Calculated properties

formula & case & functional & C-H distance in the transition state (breaking bond) [Å] & magnitude of the transition state's imaginary frequency (rigid slab) [cm-1] & net Bader charge on the adsorbate in the transition state [e] & zero-point correction to the forward barrier [eV] \\
\hline
cyclo[CH2CH2CH2CH2CH2CH2CHCH]* + * → cyclo[CH2CH2CH2CHCH2CH2CHCH]* + H* over Ir(100) & - & rev-vdW-DF2 & 1.52 & 815 & -0.02 & -0.20 \\
the reaction chd* → cyclo[CH2CHCHCHCHCH]* + H* on Ru(0001) precovered with 7.9 CO per nm² & 1.02 nm² cell, chd: 1,3-cyclohexadiene & rev-vdW-DF2 & 1.44 & 726 & -0.05 & -0.09 \\
cyclo[CH2CHCHCHCHCHCHCH]* + * → cyclo[CCHCH2CHCHCHCHCH]* + H* over Rh(100) & - & rev-vdW-DF2 & 1.66 & 788 & -0.36 & -0.19 \\